r²SCAN ΔSCF on r²SCAN+rVV10 geometries gives a Si atom (in ClSi; bonded to Cl, and to 4 Ta of the surface) of reacted SiHCl3 (split into ClSi (on Ta), H (on Ta) and 2 × Cl (on Ta)) on pristine tantalum (110) substrate (surface coverage 0.81 nm⁻²) (remark: its lab check passed, but had no case like this; other products may be lower) an E_B(Si 2p3/2) (E_F = 0, calibrated to one experimental line) of 98.88 eV.

r²SCAN with half a core hole predicts that an O atom (neighbours Ga at 1.87 Å (which has 4 O), Ga at 1.90 Å (4 O), Ga at 2.03 Å (4 O); 2.38 Å from the defect) at an O vacancy (charge 0; the missing O was bonded to 1 In and 2 Ga; nearest metals Ga at 1.4 Å, In at 1.7 Å, Ga at 2.6 Å, Ga at 3.5 Å and Ga at 3.5 Å) in amorphous In-Ga mixed oxide with a molar In-to-Ga ratio of 1:5 (smeared by 1 eV, energy axis anchored to the peak position measured for ZnO) (remark: such values missed their lab check; a learned potential made the glass; includes a lasting rearrangement of the glass) has an O K-edge absorption onset at a cross section of 0.25 Mb of 531.66 eV, a centroid energy of the O K-edge absorption spectrum between 528 and 548 eV of 538.76 eV, an oxygen K-edge absorption peak energy (1st of 3 peaks) of 535.7 eV, an energy position of oxygen K-edge XANES peak 2 of 3 of 538.5 eV and an E_peak (O K-edge absorption, peak 3 of 3) of 544.2 eV.

PBE0-D3(BJ)//ωB97X-D3(BJ) gives the homogeneous gas-phase protolytic reaction between Ta(CH₃O)₃(NH₂)₂ and NH₃ producing Ta(CH₃O)₂(NH₂)₃ and CH₃OH (remark: the same calculation in ωB97M-V missed its lab check on transition metals' reaction enthalpies) a reaction enthalpy ΔH_r (298 K) of 55.4 kJ/mol.

r²SCAN+rVV10 predicts that the added Zn atom (originally bonded to 5 F) carrying 1 Me2amd (the surface has 1 F fewer; Me2amd = N,N'-dimethylacetamidinate) on ZnF₂(110) with a single ZnF₂ unit added (periodic surface cell, 1.65 nm² in area) has a Bader net atomic charge (NAC) of Zn of 1.39 e, a combined Bader charge of the ligands of -0.37 e, a displacement of the Zn atom away from the surface of -0.04 Å, a length of the shortest bond between Zn and a surface atom of 1.92 Å and a number of unbroken bonds between the Zn atom and the surface of 4.

binary-encounter-Bethe (BEB) theory on G0W0 levels//ωB97X-D3(BJ) predicts that gaseous Zr(SMe)4 (name: tetrakis(methanethiolato)zirconium) (remark: not checked against measurements) has a total cross section for ionization by electron impact at 70 eV of 34.3 Å², a total cross section for ionization by electron impact at 100 eV of 32.3 Å², a total cross section for ionization by electron impact at 200 eV of 24.5 Å², a total cross section for ionization by electron impact at 500 eV of 13.8 Å² and a total cross section for ionization by electron impact at 1000 eV of 8.26 Å².

LDA + Landauer transport predicts that cobalt at a Σ5 (001) twist grain boundary in face-centered cubic copper (substituted for Cu, areal solute concentration 3.13 atoms/nm²) (remark: the same calculation in r2SCAN missed its lab check on pure metals' clean boundaries; the functionals differ widely on the added resistance; what a magnetic solute adds depends strongly on the functional; may not be converged) has a change in specific resistance relative to the clean grain boundary of 0.235 fΩ m², a specific resistance of 0.395 fΩ m², a mean electron reflection probability of 30.5 % and an areal Landauer conductance of 0.7715 ×10¹⁵ S/m².

rev-vdW-DF2 predicts that one Zr adatom on TiN(111) fully covered with NH at the bulk-continuation N sites (remark: the same calculation in r2SCAN+rVV10 missed its lab check on metal adatoms; the adatom is metastable, as it's lower once it enters or rearranges the surface; it has partly or wholly broken a bond of the surface; an idealized termination) has an E_ads (vs. isolated atom, negative = bound) of -7.219 eV.

HISS gives a vacancy–N defect pair (V_Zn–N_O) in InGaZnO₄ (IGZO) (P2/m) (ordered cations, at the O site with nearest neighbours 2 Ga + 2 Zn (d_avg = 1.99 Å), spin moment 2 μB in the +1 charge state and 1 μB in the 0 charge state) (remark: one charge is never the lowest (negative U)) an offset ΔQ of the potential energy curve minima for charge states +1 and 0 of 3.03 amu^½ Å and a largest shift in atomic position between the relaxed +1 and 0 charge states of 0.18 Å.

DFT-HSE06 predicts that a H–N defect pair (Hᵢ–N_P) in zinc-blende indium phosphide (F-43m) (charge 0, spin 1/2, about C3v symmetry, nucleus: In with 1 H at 2.32 Å and 3 P at 2.55 Å, with the most spin) has a net unpaired spin inside the atomic Voronoi polyhedron of 0.266 electrons, a s contribution to the site's PAW-sphere spin magnetisation of 0.088 electrons, an integrated p spin density inside the atomic PAW sphere of 0.231 electrons and a d-orbital spin population in the atom's PAW sphere of 0.005 electrons.

HSE06-D3(BJ)//r²SCAN+rVV10 with a CCSD(T) cluster correction predicts that the reaction O-SiH2(NEt2)* + H2O → O-SiH(NEt2)(OH)* + H2 (co-reactant's ligand exchange; following O-H* + SiH2(NEt2)2 → O-SiH2(NEt2)* + HNEt2; the grafted Si is bonded to one O of the surface) on α-cristobalite SiO₂(101) slab with 4.9 single Si–OH groups per square nanometer of surface (simulation box cross-sectional area: 1.63 nm2) (remark: not checked against measurements) has a pre-reaction adsorption energy (negative = energetically favorable) of -0.72 eV, a ΔE_rxn (separated reactants → separated products) of -1.05 eV and a reaction energy from isolated reactants to adsorbed products (before desorption) of -0.61 eV.

PBE0-D3(BJ) on r²SCAN+rVV10 geometries predicts that the reaction Si-O + H2S → Si-SH + H-O of one molecule with one Si-O bond in organosilicate glass (SiCOH) with 25% of the bridging O atoms replaced by CH₂ (Si₃₂C₁₆O₄₈H₃₂ supercell) (single typical site: bond length 1.62 Å, Si under attack with 4 O neighbors, departing O with 2 Si neighbors and a bond angle of 136°) (remark: the glass is a bond-switching model) has a calculated E_g (Γ point, unreacted cell without the molecule) of 7.17 eV, a calculated Γ-point electronic gap of the cell in the initial state (molecule in place, not yet reacted) of 6.60 eV and a calculated supercell band gap at Γ in the product state of 6.57 eV.

LAK on r²SCAN geometries predicts that a Ga atom (bonded to 5 O at 1.88 to 2.05 Å) in amorphous In-Ga-Zn oxide (In:Ga:Zn = 2:1:2) (defect-free, quenched sample 6) (remark: such values missed their lab check; a learned potential made the glass) has a gallium-71 quadrupolar coupling C_Q of -13.2 MHz.